DFT results

* GdYF6 [P-6]: r²SCAN μ_Gd 6.88 Bohr magnetons
* Eu2Mg3H10 [C2/m]: r2SCAN shifted to the HSE06 gap long-wavelength limit of the optical refractive index n∞ 2.11, ε∞ 4.43, RI at 589 nm 2.30, birefringence Δn at long wavelengths 0.023, refractive-index anisotropy at 589 nm 0.036, energy at which direct absorption first reaches 1 per micrometre 2.36 eV
* La2PdSn [Amm2]: r²SCAN stiffness matrix element C44 14.7 GPa, stiffness matrix element C55 26.7 GPa, stiffness matrix element C66 34.6 GPa
* AuSb4 [P2_1/c]: r2SCAN+rVV10 reflectance (λ = 450 nm) 54 %, reflectance (λ = 550 nm) 55 %, reflectance (λ = 633 nm) 57 %, reflectance (λ = 650 nm) 57 %
* Ba8SrIn4N [I4/m]: r²SCAN formation enthalpy -0.48 eV per atom
* YAg4Zn2 [I4/mmm]: r²SCAN 400–700 nm absorption cross section per volume of a sphere in water in the small-particle limit 22 μm²/μm³, 700–1350 nm absorption cross section per volume of a sphere in water in the small-particle limit 4.1 μm²/μm³
* NiFe5(PO4)6 [P1]: r2SCAN+U distance to the convex hull 71 meV per atom, crystallographic density Dx 3.54 g/cm3
* WAlGe [Fdd2]: r²SCAN shear modulus G 109 GPa, elastic modulus (E) 275 GPa, negative ratio of transverse to axial strain 0.26, crystallographic density Dx 10.5 g/cm3, B 187 GPa, elastic anisotropy index Aᵁ 0.51